Simulation summary

Within PET-OMAD-S (machine-learned potential), a germanium atom occupying an aluminum lattice site (4-fold site) in orthorhombic Ag4 Al3 La2 Zn1 (C222) (substituted fraction x = 1/9) is found to have a substitutional energy of -0.4 eV.

An indium atom occupying a vanadium lattice site in A15 V3Sn (Pm-3n) (substituted fraction x = 1/24) was studied in HSE06 (remark: doubtful: the cell isn't fully relaxed), where its substitutional energy equals 0.8 eV.